Simulation summary

the reaction Ti(CH3)(NH3)Cl3* → Ti(CH3)(NH2)Cl3* + H* on N/Ti-terminated TiN(100) / rev-vdW-DF2 (remark: this method missed its lab check) / Ea from the adsorbed reactant 1.41 eV
amorphous In-Ga-Zn-O (In:Ga:Zn = 2:1:1), In atom (bonded to 5 O and 1 H; to 6 O without the defect; 2.14 Å from the defect) at an O vacancy holding one H (charge -1; as H on metal; the missing O was bonded to 1 In, 1 Ga and 1 Zn; nearest metals Zn at 1.9 Å, In at 2.2 Å, Ga at 2.4 Å, Ga at 3.0 Å and Ga at 3.4 Å) / HSE06 on r2SCAN geometries (remark: such values missed their lab check, which had only other elements; a learned potential made the glass; metals trap two of the electrons, and in HSE06 such forms are almost never as stable as charge +1; includes a lasting rearrangement of the glass) / QCC C_Q for In-115 -262 MHz
gaseous NOI, name: iodooxonitrogen / ωB97X-D3(BJ) / net atomic charge of nitrogen in the Hirshfeld scheme 0.12 e / net atomic charge of oxygen in the Hirshfeld scheme 0.03 e / net atomic charge of iodine in the Hirshfeld scheme -0.14 e
lutetium-doped zinc blende Ga₀.₇₅Sc₀.₂₅N, 4.17 at.% on the cation sublattice, zero external stress, random alloy modelled by one Ga₃₄Sc₁₂Lu₂N₄₈ SQS / r2SCAN+rVV10 / N effective coordination number 3.9 / average bond length lav of N 1.989 angstrom